Calculated properties

According to optB88-vdW//rev-vdW-DF2, the reaction CH3C(O)CHCHCHCH* + O* → CH3C(O)CHCHCHC* + OH* on Ru(0001) (remark: not checked against measurements) has a reaction energy (each species adsorbed separately) of 0.36 eV.
According to r2SCAN+rVV10//rev-vdW-DF2, SiI2CH3* → CH3* + SiI2* on Si-terminated tetragonal WSi2(112) (remark: not checked against measurements; a pose with a barely broken bond is lower) has a reaction energy (each species adsorbed separately) of -0.39 eV.
At the r2SCAN+rVV10 level, the reaction HfCl4 → HfCl3* + Cl* at a full inhibitor layer of aniline (bound by aniline + OH* → C6H6N* + H2O; 4.2 per nm²) on a-HfO2 (6.7 OH/nm²) (surface cell area 1.19 nm²) (remark: not checked against measurements; one patch of a glass that a learned potential made; other bonds change too) shows a reaction energy (from the separated reactants to the adsorbed products) of 0.81 eV.
At the RPBE//rev-vdW-DF2 level, C2H5* → CH3* + CH2* on the Mo/N-terminated β-Mo2N(001) surface (remark: not checked against measurements) shows a reaction energy (each species adsorbed separately) of 0.15 eV.
At the HSE06-D3(BJ)//r2SCAN+rVV10 level, the reaction Pb (adatom) + Si (top layer) → Pb (top layer) + Si (adatom) (an adatom's exchange into the top layer) on clean silicon (001) 2×1 surface under an equibiaxial in-plane strain of +3.0% (2.51 nm² supercell) (remark: not checked against measurements) shows a reaction energy of 0.32 eV.
According to RPBE//rev-vdW-DF2, *AlH(CH3)Br → *AlHBr + *CH3 on the Al-terminated (110) facet of Al3Ti (remark: this method puts whole depositions too far uphill) has a reaction energy (each species adsorbed separately) of 0.34 eV.
According to PBE0-D3(BJ) on r2SCAN+rVV10 geometries, the reaction Si-H + NH3 → Si-NH2 + H2 of one molecule with one Si-H bond in amorphous SiC:H dielectric whose H atomic fraction is 42% (represented by Si40C44H60) (for one typical Si–H bond of length 1.49 Å, with Si bound to 2 H and 2 C and the departing H bound to 1 Si) (remark: the same calculation in r2SCAN+rVV10 missed its lab check on reaction energies; the glass is a bond-switching model) has a reaction energy (from the free gas and the empty glass, with the by-product removed to the gas, negative if favourable) of 0.00 eV.
According to RPBE//rev-vdW-DF2, the elementary step cyclo[C(CHCH)CHCHCHCH]* + O* -> cyclo[C(CHC)CHCHCHCH]* + OH* on the Ir(111) surface (remark: not checked against measurements) has a reaction energy (each species adsorbed separately) of 0.29 eV.
According to ωB97M-V//r2SCAN+rVV10, the reaction Mg (adatom) + Ga (top layer) → Mg (top layer) + Ga (adatom) (an adatom's exchange into the top layer) on GaN(11-20) surface without adsorbates (1.14 nm² supercell) (remark: not checked against measurements) has a reaction energy of -0.83 eV.
According to HSE06-D3(BJ)//r2SCAN+rVV10, the reaction AsH2* + H* → AsH* + H2(g) (elimination from an adsorbed fragment; the group's H leaves with the other site's H) at two neighbouring rebonded atoms at a step's foot (Si-AsH2 and Si-H) on otherwise H-covered Si(001)-2×1 with rebonded SB steps (4.73 nm² cell) (remark: not checked against measurements; its electronic state is in doubt; the path's product lies well above the lowest) has a reaction energy (to the separated products) of 2.10 eV and a desorption energy of the gaseous product of 0.07 eV.
At the r2SCAN+rVV10//rev-vdW-DF2 level, CH3N(CH2)CHCN(CH3)CH3* → CH3N(CH)CHCN(CH3)CH3* + H* on Co(0001) (remark: not checked against measurements) shows a reaction energy (each species adsorbed separately) of -0.09 eV.
At the rev-vdW-DF2//r2SCAN+rVV10 level, the ligand transfer O* + BBr3 → O-BBr2* + Br*, which hands Br to a top In atom (originally bonded to 5 O) on bare bixbyite-type In2O3(111) (1.78 nm² supercell) (remark: not checked against measurements; the ligand ends on another atom) shows a reaction energy (from the separated reactants to the product) of -1.60 eV and a reaction energy (from the separated reactants to the product, at the best site found) of -3.04 eV.